First-principles data

Calculations on orthorhombic PtPd3 (space group Cmmm) with HISS yield a DOS within ~0.2 eV of E_F of 1.162 states/eV per atom and a mean Fermi speed of 3.628 10⁵ m/s.
With revTPSS, we obtain for L12 ZrAl3 (in the ZrPt3 lattice) a DOS within ~0.2 eV of E_F of 0.435 states/eV per atom and a mean Fermi speed of 7.361 10⁵ m/s.
Calculations on tetragonal HfTi2Ag3 (space group P4/mmm) with DFT-r2SCAN yield a DOS within ~0.2 eV of E_F of 1.198 states/eV per atom.
Calculations on hexagonal Zr6PdSi2 (space group P-62m) with DFT-PBEsol yield a DOS within ~0.2 eV of E_F of 1.002 states/eV per atom, an isotropic shear modulus μ (Hill approximation) of 59.43 GPa, a VRH Young's modulus of 154.8 GPa, a C11 of 214.8 GPa, a C12 of 86.33 GPa and a C13 of 101.5 GPa.
With LDA+U, we obtain for trigonal RuCoPbO6 (space group P312) (under 8 GPa) a DOS within ~0.2 eV of E_F of 0.605 states/eV per atom, a spin polarisation in the vicinity of the Fermi level of 24.22 % and a maximum local spin moment of 0.641 μB.
Calculations on SrMgYWO6 (space group Cm) (on the lattice of CaMgYWO6) with DFT-r2SCAN yield a DOS within ~0.2 eV of E_F of 0.486 states/eV per atom.
Calculations on ScPd5S (space group P4/mmm) with DFT-r2SCAN (remark: doubtful: the average over energy may be far from the value at the Fermi level itself, and can even change the other way) yield a DOS within ~0.2 eV of E_F of 0.461 states/eV per atom.
Calculations on Pd2Zn3 (space group P-3m1) with rVV10 yield a DOS within ~0.2 eV of E_F of 0.374 states/eV per atom.
With HISS, we obtain for tetragonal TiNbAgAl5 (space group P4/mmm) a DOS within ~0.2 eV of E_F of 0.474 states/eV per atom.
With DFT (LDA), we obtain for trigonal Mo4Si2CN (space group P-3m1) a DOS within ~0.2 eV of E_F of 0.758 states/eV per atom.
With r2SCAN+SOC, we obtain for hexagonal ordered TaAs0.4P0.6 (space group P-6m2) a DOS within ~0.2 eV of E_F of 0.128 states/eV per atom.
Calculations on trigonal ordered In0.5Ga0.5P0.5Sb0.5 (space group P3m1) (biaxial ε_∥ = -1%, (0001) plane) with DFT-r2SCAN yield a DOS within ~0.2 eV of E_F of 0.121 states/eV per atom, an energy relative to the unstrained structure of 2.075 meV per atom and a mean in-plane stress (negative in compression) of -1.164 GPa.
Calculations on cubic ZrNiCu4 (space group F-43m) with DFT-HSE06 yield a DOS within ~0.2 eV of E_F of 0.292 states/eV per atom, an isotropic shear modulus μ (Hill approximation) of 44.29 GPa, a VRH Young's modulus of 120.7 GPa, a C11 of 220.9 GPa, a C12 of 109.7 GPa and a C44 of 38.04 GPa.
Calculations on rhombohedral BaPdHgIn (space group R3m) with HSEsol yield a DOS within ~0.2 eV of E_F of 0.471 states/eV per atom, a mean Fermi speed of 5.724 10⁵ m/s, an isotropic shear modulus μ (Hill approximation) of 13.91 GPa, a VRH Young's modulus of 38.08 GPa, a C11 of 88.22 GPa and a C12 of 61.46 GPa.
Calculations on cubic CaLaCuGa (space group F-43m) with DFT-HSE06 yield a DOS within ~0.2 eV of E_F of 0.549 states/eV per atom, a mean Fermi speed of 4.970 10⁵ m/s, an isotropic shear modulus μ (Hill approximation) of 26.25 GPa, a VRH Young's modulus of 66.53 GPa, a C11 of 71.74 GPa and a C12 of 35.59 GPa.
Calculations on orthorhombic Hf3CO2 (space group Immm) with HISS+SOC yield a DOS within ~0.2 eV of E_F of 0.210 states/eV per atom.
With DFT (LDA), we obtain for trigonal Ru2NiAl3 (space group P-3m1) (biaxial ε_∥ = +3%, (0001) plane) a DOS within ~0.2 eV of E_F of 0.247 states/eV per atom.
Calculations on tetragonal TiMoRu6 (space group P4/mmm) with HISS yield a DOS within ~0.2 eV of E_F of 0.833 states/eV per atom.
Calculations on Y2AsTe (space group R3m) with DFT-r2SCAN yield a DOS within ~0.2 eV of E_F of 0.502 states/eV per atom, a mean Fermi speed of 3.901 10⁵ m/s, a polarization-averaged intraband plasma energy of 2.945 eV, an ω_p (basal plane) of 3.491 eV, a ħω_p,c of 1.279 eV and a (ρλ)_avg over directions of 24.49 10⁻¹⁶ Ω m².
With DFT-HSE06, we obtain for cubic V2NbFe (space group Fm-3m) a DOS within ~0.2 eV of E_F of 0.648 states/eV per atom, a mean Fermi speed of 4.446 10⁵ m/s, an isotropic shear modulus μ (Hill approximation) of 60.37 GPa, a VRH Young's modulus of 165.7 GPa, a C11 of 389.9 GPa and a C12 of 128.5 GPa.
With TPSS, we obtain for tetragonal Ir (space group I4/mmm) a DOS within ~0.2 eV of E_F of 1.172 states/eV per atom and a mean Fermi speed of 6.640 10⁵ m/s.
Calculations on tetragonal Ti2RhSi2 (space group P4/mbm) with optB88-vdW yield a DOS within ~0.2 eV of E_F of 0.593 states/eV per atom.
With r2SCAN-L, we obtain for tetragonal LaAs2O4I (space group P4/mmm) a DOS within ~0.2 eV of E_F of 0.072 states/eV per atom.
With optB88-vdW, we obtain for La3Ga2 (space group I4/mmm) a DOS within ~0.2 eV of E_F of 1.061 states/eV per atom.